Calculated properties

Calculations on Mg4In2Bi (I-42d, #122) with r2SCAN yield a mean Bader charge (Mg) of 1.40 e, a mean Bader charge (In) of -1.80 e and a mean Bader charge (Bi) of -2.01 e.
With r2SCAN, we obtain for AsAtO5 (Cc) a mean Bader charge (As) of 2.87 e, a mean Bader charge (At) of 2.93 e and a mean Bader charge (O) of -1.16 e.
With r2SCAN+rVV10, we obtain for MoSe4I (P-1, #2) a mean Bader charge (Mo) of 1.20 e, a mean Bader charge (Se) of -0.21 e and a mean Bader charge (I) of -0.35 e.
With r2SCAN+U, we obtain for MgNi2O4 (I41/a, #88) a mean Bader charge (Mg) of 1.75 e, a mean Bader charge (Ni) of 1.47 e and a mean Bader charge (O) of -1.17 e.
With r2SCAN+rVV10, we obtain for La2BiAs (P63/mmc, #194) a mean Bader charge (La) of 1.61 e, a mean Bader charge (Bi) of -1.49 e and a mean Bader charge (As) of -1.73 e.
Calculations on La3Pt4Ge2 (C2/m) with r2SCAN yield a mean Bader charge (La) of 1.68 e, a mean Bader charge (Pt) of -1.17 e and a mean Bader charge (Ge) of -0.19 e.
With r2SCAN+rVV10, we obtain for Ca6PdSb2 (P-62m, #189) a mean Bader charge (Ca) of 1.29 e, a mean Bader charge (Pd) of -3.22 e and a mean Bader charge (Sb) of -2.25 e.
Calculations on AgAlSe2 (P42/m, #84) with r2SCAN+rVV10 yield a mean Bader charge (Ag) of 0.29 e, a mean Bader charge (Al) of 2.23 e and a mean Bader charge (Se) of -1.26 e.
With r2SCAN, we obtain for Sr3Al2SbO9 (P-3m1, #164) a mean Bader charge (Sr) of 1.62 e, a mean Bader charge (Al) of 2.60 e, a mean Bader charge (Sb) of 3.12 e and a mean Bader charge (O) of -1.46 e.
Calculations on K3Mg2CoF9 (P-3m1, #164) with r2SCAN+U yield a mean Bader charge (K) of 0.89 e, a mean Bader charge (Mg) of 1.79 e, a mean Bader charge (Co) of 1.54 e and a mean Bader charge (F) of -0.87 e.
With r2SCAN, we obtain for Y3Zn9Sn2 (Immm) a mean Bader charge (Y) of 1.63 e, a mean Bader charge (Zn) of -0.42 e and a mean Bader charge (Sn) of -0.56 e.
With r2SCAN, we obtain for CaYIr4Ge4 (P4/mmm, #123) a mean Bader charge (Ca) of 1.43 e, a mean Bader charge (Y) of 1.80 e, a mean Bader charge (Ir) of -0.92 e and a mean Bader charge (Ge) of 0.11 e.
With r2SCAN, we obtain for NdAgP4O12 (P21/c, #14) a mean Bader charge (Ag) of 0.76 e, a mean Bader charge (Nd) of 2.42 e, a mean Bader charge (P) of 3.88 e and a mean Bader charge (O) of -1.56 e.
With r2SCAN, we obtain for Mn2Ir (Pnma) a mean Bader charge (Mn) of 0.67 e and a mean Bader charge (Ir) of -1.33 e.
With r2SCAN+rVV10, we obtain for Cr2GeTe6 (P-31m, #162) a mean Bader charge (Cr) of 0.94 e, a mean Bader charge (Ge) of 0.33 e and a mean Bader charge (Te) of -0.37 e.
Calculations on Ba2CuAu3As4 (P-4m2) with r2SCAN yield a mean Bader charge (Ba) of 1.35 e, a mean Bader charge (Cu) of 0.18 e, a mean Bader charge (Au) of -0.50 e and a mean Bader charge (As) of -0.35 e.
With r2SCAN, we obtain for Au2Zn (P63/mmc) a mean Bader charge (Au) of -0.34 e and a mean Bader charge (Zn) of 0.68 e.
With r2SCAN, we obtain for Sr3OS2 (C2/c, #15) a mean Bader charge (Sr) of 1.52 e, a mean Bader charge (O) of -1.54 e and a mean Bader charge (S) of -1.51 e.
With r2SCAN, we obtain for Au6Zn5 (Immm) a mean Bader charge (Au) of -0.52 e and a mean Bader charge (Zn) of 0.63 e.
Calculations on Na2Ti2Bi2O (I4/mmm, #139) with r2SCAN yield a mean Bader charge (Na) of 0.81 e, a mean Bader charge (Ti) of 1.37 e, a mean Bader charge (Bi) of -1.47 e and a mean Bader charge (O) of -1.43 e.
With r2SCAN+rVV10, we obtain for C9H6Cl2N2S (P21/c, #14) a mean Bader charge (C) of 0.21 e, a mean Bader charge (H) of 0.17 e, a mean Bader charge (N) of -1.33 e, a mean Bader charge (S) of 0.22 e and a mean Bader charge (Cl) of -0.24 e.
Calculations on Pb2(SeO4)F2 (C2/c, #15) with r2SCAN yield a mean Bader charge (Pb) of 1.59 e, a mean Bader charge (Se) of 2.95 e, a mean Bader charge (O) of -1.13 e and a mean Bader charge (F) of -0.80 e.
Calculations on C8H17ClF2N3O2P (P-1, #2) with r2SCAN+rVV10 yield a mean Bader charge (C) of 0.46 e, a mean Bader charge (H) of 0.10 e, a mean Bader charge (P) of 3.70 e, a mean Bader charge (O) of -1.37 e, a mean Bader charge (N) of -1.62 e and a mean Bader charge (Cl) of -0.20 e.
With r2SCAN, we obtain for Nb5Al2Sb (I4/mcm, #140) a mean Bader charge (Nb) of 0.36 e, a mean Bader charge (Al) of -0.27 e and a mean Bader charge (Sb) of -1.27 e.